DFT results

r²SCAN predicts that Al on Mg's site next to a vacancy of O in MgO in Fm-3m (charge +1, atom: O with 1 Al at 1.94 Å and 5 Mg at 2.12 to 2.26 Å, 1.9 Å from the defect) has a QTAIM atomic charge of O in the ground state of -1.68 e and a Δq_Bader(O) relative to the pristine bulk of -0.01 e.

r²SCAN on r²SCAN+rVV10 geometries gives an O atom (bonded to H, and to 3 W of the surface) of intact adsorbed OH on clean W(110) (0.88 nm⁻² coverage) an atoms-in-molecules (AIM) charge on O in the ground state of -1.35 e, a Bader charge on O in the core-hole state, including the charge of the hole of -0.92 e and an adsorbate Bader electron gain in the core-hole state (overstates charge transfer) of 0.45.